{"compound": "RbSc19Zr4O4", "space_group": "P-6m2", "method": "r²SCAN", "remark": "the magnetic order is undecided", "maximum local magnetic moment [μ_B]": 0.50, "magnetization [T]": 0.18, "spin polarization ratio at the Fermi energy (absolute value) [%]": 9, "energy of the lowest non-ferromagnetic order relative to the ferromagnetic state [meV per magnetic atom]": 0.0}